{"formula": "TiMo3", "sg": "Pm-3n", "xc": "DFT (r2SCAN)", "density of states within about 0.2 eV of the Fermi level [states/eV per atom]": 0.904, "shear modulus (Hill average) [GPa]": 71.69, "Young's modulus (Hill average) [GPa]": 194.4, "elastic constant C11 [GPa]": 420.1, "elastic constant C12 [GPa]": 127.5, "elastic constant C44 [GPa]": 42.52}
{"formula": "K", "sg": "Fm-3m", "xc": "DFT (r2SCAN)", "density of states within about 0.2 eV of the Fermi level [states/eV per atom]": 0.732, "mean Fermi velocity [10⁵ m/s]": 8.637, "Drude plasma energy (mean over directions) [eV]": 4.243, "resistivity times mean free path, ρλ (mean over directions) [10⁻¹⁶ Ω m²]": 22.94, "energy relative to the bcc structure [meV/atom]": -2.41, "observed": "K (Im-3m): plasma energy 3.94 eV (from optical plasma edge, core polarisation neglected)"}
{"formula": "A15 PtV3", "sg": "Pm-3n", "xc": "DFT (PBEsol)", "density of states within about 0.2 eV of the Fermi level [states/eV per atom]": 1.342}
{"formula": "CaRh2Ge2", "sg": "I4/mmm", "case": "on the lattice of CaRh2Si2", "xc": "DFT (LDA)", "density of states within about 0.2 eV of the Fermi level [states/eV per atom]": 0.308}
{"formula": "tungsten diboride", "sg": "R-3m", "xc": "DFT (PBE)", "density of states within about 0.2 eV of the Fermi level [states/eV per atom]": 0.301}
{"formula": "V2CN", "sg": "P-6m2", "xc": "optB88-vdW", "density of states within about 0.2 eV of the Fermi level [states/eV per atom]": 0.589, "mean Fermi velocity [10⁵ m/s]": 3.887, "shear modulus (Hill average) [GPa]": 101.3, "Young's modulus (Hill average) [GPa]": 268.5, "Poisson's ratio (Hill average)": 0.326, "longitudinal speed of sound in a polycrystal [km/s]": 8.741}
{"formula": "MoTi2CN2", "sg": "I4/mmm", "xc": "DFT (r2SCAN)", "density of states within about 0.2 eV of the Fermi level [states/eV per atom]": 0.395, "shear modulus (Hill average) [GPa]": 187.8, "Young's modulus (Hill average) [GPa]": 468.5, "elastic constant C11 [GPa]": 590.7, "elastic constant C12 [GPa]": 240.2, "elastic constant C13 [GPa]": 130.4}
{"formula": "B2 ZnY", "sg": "Pm-3m", "case": "+1.5% [001] uniaxial strain", "xc": "DFT (LDA)", "density of states within about 0.2 eV of the Fermi level [states/eV per atom]": 1.172, "mean Fermi velocity [10⁵ m/s]": 2.740, "energy relative to the unstrained cell [meV/atom]": 0.645, "uniaxial stress, positive in tension [GPa]": 0.840}